First-principles data

Q: What does r2SCAN meta-GGA give for Ag2ClI [P3m1, no. 156]?
A: The hole effective mass (harmonic mean over directions) is 0.608 mₑ.

Q: What does r2SCAN meta-GGA give for CaZn7O8 [P3m1]?
A: The hole effective mass (harmonic mean over directions) is 0.733 mₑ.

Task: estimate the r2SCAN meta-GGA result for Cd6TiO8 [Fm-3m, no. 225].
Answer: hole effective mass (harmonic mean over directions) 0.890 mₑ

Q: What does optPBE-vdW give for C10HgMn2O10 [P-1, no. 2]?
A: The hole effective mass (harmonic mean over directions) is 4.889 mₑ.

Q: What does SOGGA11 give for M-type LuTaO4 [C2/c, no. 15] (-1% isotropic strain within the (001) plane)?
A: The hole effective mass (harmonic mean over directions) is 2.018 mₑ.

Task: estimate the MGGAC result for CTe2 [Pnma, no. 62].
Answer: hole effective mass (harmonic mean over directions) 0.800 mₑ

Task: estimate the r²SCAN+rVV10 result for C6H6O7 [P212121, no. 19] (under 0.5 GPa) (remark: doubtful).
Answer: hole effective mass (harmonic mean over directions) 7.312 mₑ

Q: What does DFT (PBEsol) give for Cd2Sn2SiO8 [C2/m, no. 12] (under 2.5 GPa) (remark: doubtful)?
A: The hole effective mass (harmonic mean over directions) is 1.550 mₑ.

Task: estimate the r2SCAN meta-GGA result for AlSnO3 [P-31m].
Answer: hole effective mass (harmonic mean over directions) 0.540 mₑ, Voigt–Reuss–Hill shear modulus 49.58 GPa, VRH Young's modulus 130.3 GPa, second-order elastic constant C11 255.1 GPa and second-order elastic constant C12 82.26 GPa

Task: estimate the r2SCAN meta-GGA result for SrCaSnP2 [Cmc21].
Answer: hole effective mass (harmonic mean over directions) 0.742 mₑ

Q: What does rev-vdW-DF2 give for AlBNP [C2/m, no. 12]?
A: The hole effective mass (harmonic mean over directions) is 0.704 mₑ.

Task: estimate the DFT-LDA result for PSiF7 [P-1, no. 2] (remark: doubtful).
Answer: hole effective mass (harmonic mean over directions) 5.340 mₑ